ZrPd2Pt5 (space group Fmmm) by r2SCAN → states at the Fermi level per eV per atom of its element (Zr 4d) 0.32, states at the Fermi level per eV per atom of its element (Pd 4d) 0.63, states at the Fermi level per eV per atom of its element (Pt 5d) 0.88
Sc4Cu2ZnGa (space group R-3m) by r2SCAN → states at the Fermi level per eV per atom of its element (Sc 3d) 0.83, states at the Fermi level per eV per atom of its element (Cu 3d) 0.15, states at the Fermi level per eV per atom of its element (Zn 3d) 0.014, states at the Fermi level per eV per atom of its element (Ga 4s) 0.013, states at the Fermi level per eV per atom of its element (Ga 4p) 0.43